| crystal | space group | system | theory | remark | result |
|---|---|---|---|---|---|
| gas-phase reaction Ta(NtBu)(NMe2)3 + H2 → Ta(NtBu)H(NMe2)2 + HNMe2 | - | - | ωB97M-V//PBE0-D3(BJ) | not checked against measurements | activation enthalpy at 298 K (one step, from separated reactants) 109.3 kJ/mol; Gibbs energy of activation at 298 K and 1 bar (one step, from separated reactants) 142 kJ/mol; Gibbs energy of activation at 500 K and 1 bar (one step, from separated reactants) 166 kJ/mol; Gibbs energy of activation at 700 K and 1 bar (one step, from separated reactants) 190 kJ/mol |
| NiSi2 | Fm-3m | freestanding 1.02-nm-diameter nanowire oriented along the [110] direction, 24 atoms per repeat, as Ni8Si16, 300 K, current along the wire | PBEsol on rescaled r²SCAN geometries | not checked against measurements | ballistic conductance 6.11 G₀; ballistic conductance per cross-sectional area 0.576 ×10¹⁵ S/m²; ratio to the bulk's ballistic conductance per area 0.987; ratio to the bulk's conductivity (at the same constant relaxation time) 1.00 |
| W (110), bare | - | dichlorobis(cyclopentadienyl)hafnium adsorbed on a full inhibitor layer of acetic acid (bound by AcOH → C2H3O2* + ½ H2; 7.4 per nm²), less one molecule per cell,, 1.48 nm² cell | optB88-vdW//r²SCAN+rVV10 | not checked against measurements | molecular adsorption energy (negative if bound) -0.56 eV |
| Si(110), with one H on each top Si atom | - | etch step (*Si)(*SiH)2SiF + F2(g) → (*Si)(*SiH)SiF2 + *SiHF (F2 breaking the Si-Si chain bond), 1.25 nm² cell | r²SCAN+rVV10 | not checked against measurements; the molecule's second half may instead land elsewhere or escape | reaction energy (from the separated reactants to the product) -7.07 eV |